Calculated properties

| Crystal | Symmetry | Functional | Mean Bader effective charge QB of Ca [e] | Mean Bader effective charge QB of Cu [e] | Mean Bader effective charge QB of Si [e] |
|---|---|---|---|---|---|
| Ca2CuSi | R3m | r2SCAN+rVV10 | 0.98 | -0.79 | -1.17 |